{"formula": "BiNiO4", "sg": "I41md", "xc": "Boltzmann equation in r2SCAN+U", "remark": "without scattering by spins", "ratio of the best direction's lattice thermal conductivity to the worst's at 300 K by the Boltzmann equation in r2SCAN+U": 1.56, "lattice thermal conductivity in its worst direction at 300 K by the Boltzmann equation in r2SCAN+U [W/(m K)]": 6.53, "mean lattice thermal conductivity at 300 K by the Boltzmann equation in r2SCAN+U [W/(m K)]": 7.74}
{"formula": "perovskite BaHfS₃", "xc": "r2SCAN+rVV10", "bulk modulus [GPa]": 82}
{"formula": "tetragonal Cs₃RbPb₂Si₂", "sg": "#120", "xc": "HSE06", "magnetic moment [μB per atom]": 0.0}
{"formula": "Rb3TlNd4Te8", "sg": "R-3m", "xc": "r2SCAN+rVV10", "remark": "4f moments left out", "magnetic moment [μB per atom]": 0.0}
{"formula": "orthorhombic Ni₂RhIr₂", "sg": "#63", "xc": "r2SCAN+rVV10", "width of the hyperbolic range of photon energy [eV]": 0.00, "chroma C*": 2, "lightness L*": 90, "redness a*": 0.00, "yellowness b*": 2, "least plasma energy over polarisations [eV]": 3.08}
{"formula": "hexagonal LiRu₇Rh₄", "sg": "#187", "case": "pair: Rh Ru", "xc": "a learned potential", "cost of the cheapest exchange of two atoms by a learned potential, in cells that it relaxed and DFT didn't [eV]": -0.03, "height of the lowest other order in the smallest cells, or in any if it lies clearly below the crystal, by a learned potential, in cells that it relaxed and DFT didn't [meV per atom]": 0.0}
{"formula": "monoclinic TlBi₃Te₂I₆(1 0 0)", "sg": "#5", "xc": "r2SCAN+rVV10", "surface energy [J/m²]": 0.2}
{"formula": "HoCu3CrTi3O12", "sg": "R-3", "case": "temperature: 300", "xc": "Boltzmann equation in the hybrid HSE06", "remark": "without scattering by spins", "mean lattice thermal conductivity in HSE06 at 300 K [W/(m K)]": 3.43, "lattice thermal conductivity in its worst direction at 300 K by the Boltzmann equation in HSE06 [W/(m K)]": 3.41, "ratio of the best direction's lattice thermal conductivity to the worst's at 300 K by the Boltzmann equation in HSE06": 1.01}
{"formula": "monoclinic SrTiSiO₅", "sg": "#15", "xc": "the Bethe-Salpeter equation (on r2SCAN's bands)", "binding energy of the lowest singlet exciton by the Bethe-Salpeter equation [eV]": 1.144, "height of the first bright exciton above the lowest singlet [meV]": 0.000, "separation of the lowest singlet from the first that isn't dark [meV]": 0.000, "total oscillator strength of the first bright exciton [per nm³]": 1.24, "best-polarised oscillator strength of the first bright exciton [per nm³]": 3.7, "height of the lowest singlet exciton above the lowest triplet [meV]": 149.0}
{"formula": "monoclinic OsSi₂", "sg": "#12", "xc": "GGA-PBEsol", "shear modulus [GPa]": 139, "Young's modulus [GPa]": 345}
{"formula": "monoclinic Mg₂Cd₂Te₃Se", "sg": "#5", "xc": "r2SCAN+rVV10", "magnetic moment [μB per atom]": 0.0}
{"formula": "orthorhombic SnWO₄", "case": "temperature: 900, bands: hse06, carriers: electrons, doping: 19", "xc": "phonons at Γ and the response to a field (r2SCAN+U)", "polar phonon's effective energy [meV]": 56}
{"formula": "monoclinic NaAgIn₂Se₄", "sg": "#13", "xc": "HSE06", "calculated band gap [eV]": 0.8}
{"formula": "Tm3S4", "sg": "Cmmm", "xc": "r2SCAN+rVV10", "shear modulus [GPa]": 52, "Young's modulus [GPa]": 128}
{"formula": "ZnGa2GeN4", "sg": "P-42m", "xc": "r²SCAN", "volume [Å³ per atom]": 11}
{"formula": "hexagonal Sc₅Si₃N", "sg": "#193", "xc": "r²SCAN", "formation energy [eV per atom]": -1.1}
{"formula": "monoclinic Cu₂Ti₂SnO₈", "sg": "#12", "xc": "r2SCAN+U", "volume [Å³ per atom]": 12}
{"formula": "monoclinic KTl₃Cu₄O₄", "sg": "#5", "xc": "r2SCAN+U", "density [g/cm³]": 7.00, "energy above competing phases [meV/atom]": 15}
{"formula": "monoclinic ReOsGaAl₂Si", "sg": "#5", "xc": "HSEsol", "calculated least direct gap [eV]": 1.66, "calculated band gap with spin-orbit coupling [eV]": 1.22, "density [g/cm³]": 10.93, "energy above competing phases [meV/atom]": 68}
{"formula": "Ti2Tc2C3", "sg": "C2/m", "case": "(001) surface", "xc": "r²SCAN", "remark": "perhaps lowered by a distortion", "surface energy [J/m²]": 2.3}
{"formula": "cubic Sc₂Zn₂O", "sg": "#227", "xc": "r2SCAN+rVV10", "magnetic moment [μB per atom]": 0.0}
{"formula": "tetragonal Sn₃SbAs₂(1 1 2)", "sg": "#139", "xc": "r2SCAN+rVV10", "surface energy [J/m²]": 0.6}
{"formula": "monoclinic NH₄In₄IBr₄", "sg": "#8", "xc": "r2SCAN+rVV10", "formation energy [eV per atom]": -0.6}
{"formula": "trigonal Hf(SeO₃)₂", "sg": "#147", "xc": "r2SCAN+rVV10", "formation energy [eV per atom]": -1.8}
{"formula": "orthorhombic RbGe₃As₃", "sg": "#62", "xc": "HSE06", "calculated band gap [eV]": 1.8}
{"formula": "Ni3ZnAlGe5", "sg": "Immm", "case": "(112) surface, no spin", "xc": "r²SCAN", "surface energy [J/m²]": 0.8}
{"formula": "monoclinic Ca₃Cr₂O₈", "sg": "#15", "case": "temperature: 300", "xc": "Boltzmann equation in the hybrid HSE06", "remark": "without scattering by spins, k-mesh untested", "mean lattice thermal conductivity in HSE06 at 300 K [W/(m K)]": 1.8, "lattice thermal conductivity in its worst direction at 300 K by the Boltzmann equation in HSE06 [W/(m K)]": 1.56, "ratio of the best direction's lattice thermal conductivity to the worst's at 300 K by the Boltzmann equation in HSE06": 1.32}
{"formula": "trigonal GaGeO₃", "sg": "#162", "case": "temperature: 300", "xc": "Boltzmann equation in PET-MAD, on a structure that the potential relaxed and DFT didn't", "mean lattice thermal conductivity at 300 K by the Boltzmann equation in a learned potential [W/(m K)]": 22.61, "lattice thermal conductivity in its best direction at 300 K by the Boltzmann equation in a learned potential [W/(m K)]": 26.22, "lattice thermal conductivity in its worst direction at 300 K by the Boltzmann equation in a learned potential [W/(m K)]": 15.40, "ratio of the best direction's lattice thermal conductivity to the worst's at 300 K by the Boltzmann equation in a learned potential": 1.70, "mean lattice thermal conductivity with one isotope of each element at 300 K by the Boltzmann equation in a learned potential [W/(m K)]": 23.06, "mean width of the phonons, as a share of their frequency, at 300 K by the Boltzmann equation in a learned potential [%]": 1.37}
{"formula": "Ca2BC3O5N3", "sg": "R3", "xc": "HSE06", "volume [Å³ per atom]": 11}
{"formula": "Sn3SeS2", "sg": "Pnma", "case": "temperature: 900, bands: hse06, carriers: electrons, doping: 19", "xc": "strained cells' stresses (r2SCAN+rVV10)", "longitudinal modulus, as AMSET was given it [GPa]": 59}
{"formula": "Mg3Ni2Mn3O8", "sg": "R-3m", "xc": "r2SCAN+U", "shear modulus [GPa]": 98, "Young's modulus [GPa]": 248}
{"formula": "RePt3", "sg": "R-3m", "xc": "r²SCAN", "magnetic moment [μB per atom]": 0.0}